* clinoenstatite-type GeMgO3: PBE+D3(BJ) (remark: doubtful: it includes the strain energy of another functional's geometry) heat of formation -2.1 eV per atom; vs observed: GeMgO3 (phase not stated): formation enthalpy -1208.3 kJ/mol (298 K)
* ferroelectric orthorhombic O2Zr: SevenNet-0 (machine-learned potential) heat of formation -3.4 eV per atom; vs observed: O2Zr (monoclinic, P21/c): formation enthalpy -258.5 kcal/mol (298 K)
* NSr2 in R-3m: PBEsol heat of formation -0.6 eV per atom
* C3Ta2V in Immm: MACE-MPA-0 (machine-learned potential) heat of formation -0.6 eV per atom
* GeIrRhZn in F-43m: AM05 (remark: doubtful: it includes the strain energy of another functional's geometry) heat of formation -0.4 eV per atom
* HfN3Zr2 in Immm: PBEsol heat of formation -2.0 eV per atom
* Hf3SSe5 in Cm, atomically thin sheet, number of layers: 1: r²SCAN+D3(BJ) heat of formation -1.5 eV per atom
* Co2FeMn in Imm2: PBE (remark: doubtful: it includes the strain energy of another functional's geometry) heat of formation 0.0 eV per atom